formula, space group, system, theory, remark, specific surface energy [J/m2]
In3AsSb2, Imm2, "(010) surface, 13.5 Å film", DFT (PBEsol), -, 0.45
monoclinic ordered Zr0.5Ti0.5O2(100) slab, C2/m, 15.4 Å thick film, DFT (PBE), -, 1.04
orthorhombic PdSeS(100) slab, Pca21, 5.7 Å thick film, PET-MAD-S 1.6 (machine-learned potential), -, 0.79
TaPbS2, P63/mmc, "(11-20) surface, 6.6 Å film", DFT (PBE), doubtful: it includes the strain energy of another functional's geometry, 1.03